First-principles data

Q: What does PBEsol ΔSCF on r²SCAN+rVV10 geometries give for an S atom (in F3S, which has no bond to the surface; bonded to 3 F) of reacted SF6 (split into F3S (with no bond to the surface) and 3 × F (on Cu)) on clean Cu(100) surface (adsorbate coverage of 0.99 per nm²) (remark: its lab check passed, but had no case like this; other products may be lower; a charge-transfer final state, so the main line may lie higher)?
A: The EB(S 2p3/2) (EF = 0, calibrated to one experimental line) is 168.30 eV.

Q: What does RPBE ΔSCF on r²SCAN+rVV10 geometries give for an S atom (bonded to 4 Mo of the surface) of reacted SF4 (split into S (on Mo) and 4 × F (on Mo)) on bare Mo(110) (coverage 0.89 per nm²) (remark: its lab check passed, but had no case like this; other products may be lower)?
A: The EB(S 2p3/2) (EF = 0, calibrated to one experimental line) is 161.68 eV.

Task: estimate the r²SCAN ΔSCF on r²SCAN+rVV10 geometries result for a surface S atom (bonded to Zn, and to Si of the adsorbate; accepting 2 H bonds from S; 0.2 Å below the adsorbate-free surface's top heavy atom) beside the adsorbed product of the step S-H* + Si2Cl6 → S-Si(SiCl3)Cl2* + HCl (SiCl3 = trichlorosilyl) on zinc-blende ZnS(110), with one H2S for each top Zn, a third of them split into SH and H (coverage 0.82 per nm²) (remark: its lab check passed, but had no case like this; the surface is metastable, as it has a lower form; the product may have lower forms).
Answer: binding energy Eb of the sulfur 2p3/2 level with respect to the vacuum level of the surface without adsorbates (calibrated to one measured line) 166.53 eV, S 2p3/2 binding energy shift relative to the substrate peak 0.16 eV, S 2p3/2 XPS shift due to initial-state effects, measured from the substrate's own peak -0.24 eV and final-state relaxation term in BE(S 2p3/2) − BE(substrate S 2p3/2) 0.40 eV

Q: What does HSE06 ΔSCF on r²SCAN+rVV10 geometries give for an S atom (in F4S; bonded to 4 F) of reacted SF6 (split into F4S (on La) and 2 × F (on La)) on bare hexagonal La2O3(0001) surface (adsorbate coverage of 0.83 per nm²) (remark: its lab check passed, but had no case like this; other products may be lower; a little less sure, as it converged slowly; functionals disagree widely)?
A: The binding energy Eb of the sulfur 2p3/2 level with respect to the vacuum level of the surface without adsorbates (calibrated to one measured line) is 175.29 eV.

Q: What does r²SCAN ΔSCF on r²SCAN+rVV10 geometries give for an S atom (in OS; bonded to O, and to O and Ir of the surface) of reacted SOCl2 (split into ClOS (on Ir and O) and Cl (on Ir)) on Ir(111)-(2×2)-O (θ = 1/4, fcc sites) (adsorbate coverage of 0.98 per nm²) (remark: other products may be lower)?
A: The EB(S 2p3/2) (EF = 0, calibrated to one experimental line) is 165.37 eV.

Q: What does PBEsol ΔSCF on HSE06 geometries give for an added S atom (bonded to 1 O at 1.71 Å, 1 In at 2.43 Å, 1 Zn at 2.57 Å and 1 Ga at 2.65 Å; 0.7 Å into the amorphous InGaZnO4 from the interface) at an O vacancy with added S (charge +2; 0.7 Å into the amorphous InGaZnO4 from the interface) in a stack of all-amorphous Al2O3-on-InGaZnO4 stack (remark: atoms' shifts narrowly missed their lab check; one small model of the interface; includes a wider rearrangement of the stack; atoms move off their sites)?
A: The S 2p3/2 core-level binding energy referenced to the a-InGaZnO4 VBM (calibrated against one experimental line) is 162.32 eV.

Task: estimate the r²SCAN ΔSCF on HSE06 geometries result for an added S atom (bonded to 1 H at 1.34 Å and 1 Si at 2.11 Å with an angle of 95°; 2.8 Å into the amorphous SiO2 from the interface) at a Si dangling bond (backed by two O and one Si) with added SH (charge 0; 2.1 Å into the amorphous SiO2 from the interface) in a stack of SiO2/Si(110) stack (remark: atoms' shifts narrowly missed their lab check; one small model of the interface).
Answer: S 2p3/2 BE (vs. Si VBM, calibrated to one measured peak) 162.54 eV

Task: estimate the HSE06 ΔSCF on r²SCAN+rVV10 geometries result for an S atom (in FeHS; bonded to H and Fe; accepting an H bond from O) of the adsorbed product of the step O-Fe(C5H5)* + H2S → O-Fe(SH)* + CpH (earlier: FeCp2 binds at O-H and loses Cp as CpH) on α-cristobalite SiO2(101) slab with single (Q3) silanols at a coverage of 4.9 nm⁻² (adsorbate coverage of 0.61 per nm²) (remark: its lab check passed, but had no case like this; the product may have lower forms; less sure, as electrons probably drifted into a level that the hole pulls down).
Answer: binding energy Eb of the sulfur 2p3/2 level with respect to the vacuum level of the surface without adsorbates (calibrated to one measured line) 168.06 eV

Task: estimate the HSE06 ΔSCF on r²SCAN+rVV10 geometries result for an S atom (in CH3O3S; bonded to 3 O and C) of the adsorbed product of the step OH* + MeSO3H → O3SMe* + H2O on hydroxyl-terminated bixbyite Y2O3(111) with 3.1 bridging OH groups per square nanometer (adsorbate coverage of 0.52 per nm²) (remark: its lab check passed, but had no case like this; the product may have lower forms).
Answer: binding energy Eb of the sulfur 2p3/2 level with respect to the vacuum level of the surface without adsorbates (calibrated to one measured line) 173.41 eV